BaPdSr3 (I4mm) by HSE06 hybrid DFT -> wavenumber of the lowest-lying optical phonon at the Brillouin zone centre (negative if imaginary) 55.13 cm^-1
FeMn2Si (F-43m) by SevenNet-l3i5 (machine-learned potential) -> wavenumber of the lowest-lying optical phonon at the Brillouin zone centre (negative if imaginary) 153.5 cm^-1
Np2S5 (P4_2/nmc) by PET-OMat-S (machine-learned potential) -> wavenumber of the lowest-lying optical phonon at the Brillouin zone centre (negative if imaginary) 42.53 cm^-1
Nb2Ru (I4/mcm) by SevenNet-l3i5 (machine-learned potential) -> wavenumber of the lowest-lying optical phonon at the Brillouin zone centre (negative if imaginary) 61.98 cm^-1
carbon dioxide (P4_2/mnm), at p = 1 GPa by r2SCAN+rVV10 -> wavenumber of the lowest-lying optical phonon at the Brillouin zone centre (negative if imaginary) 123.0 cm^-1
H8PbSr2 (C2/m) by MACE-MPA-0 (machine-learned potential) -> wavenumber of the lowest-lying optical phonon at the Brillouin zone centre (negative if imaginary) -88.24 cm^-1
Cu3MnNi3 (I4mm) by MACE-MPA-0 (machine-learned potential) -> wavenumber of the lowest-lying optical phonon at the Brillouin zone centre (negative if imaginary) 84.93 cm^-1
AlInSe6W (P-31c) by PET-MAD-S 1.6 (machine-learned potential) -> wavenumber of the lowest-lying optical phonon at the Brillouin zone centre (negative if imaginary) -33.83 cm^-1